First-principles data

Within binary-encounter-Bethe (BEB) theory on Hartree-Fock orbitals with an ωB97M-V threshold, gaseous MoCl2(OH) (name: dichloro(hydroxo)molybdenum) (remark: not checked against measurements; Hartree-Fock's electronic state may differ from DFT's) is found to have a maximum total electron-impact ionization cross section of 12.0 Å² and an E(σ<sub>max</sub>) for electron-impact ionization of 77 eV.
Within binary-encounter-Bethe (BEB) theory on Hartree-Fock orbitals with an ωB97M-V threshold, gaseous P(CF3) (name: (trifluoromethyl)phosphorus) (remark: not checked against measurements) is found to have a maximum total electron-impact ionization cross section of 7.19 Å² and an E(σ<sub>max</sub>) for electron-impact ionization of 96 eV.